We ran ωB97M-V/SMD//B3LYP-D4 with 12 explicit outer waters on [WO(OH)₃(H₂O)₂](aq) + C₂H₅NO₂ ⇌ [WO(C₂H₄NO₂)(OH)₂(H₂O)](aq) + 2 H₂O (ligand, in any protonation state: glycinate) (remark: not checked against measurements, and ωB97M-V/SMD's mean absolute error on binding constants is 2.5 log units) and found that its base-10 logarithm of the equilibrium constant at 25 °C is 1.7 and its standard reaction Gibbs energy at 25 °C is -9.6 kJ mol⁻¹.
When [Sb(OH)₃](aq) + C₁₀H₁₆N₂O₈ ⇌ [Sb(C₁₀H₁₃N₂O₈)](aq) + 3 H₂O (ligand, in any protonation state: ethylenediaminetetraacetate) is calculated with ωB97M-V/SMD//B3LYP-D4 with 12 explicit outer waters (remark: not checked against measurements, and ωB97M-V/SMD's mean absolute error on binding constants is 2.5 log units), the base-10 logarithm of the equilibrium constant at 25 °C is 6.7 and the standard reaction Gibbs energy at 25 °C is -38.1 kJ mol⁻¹.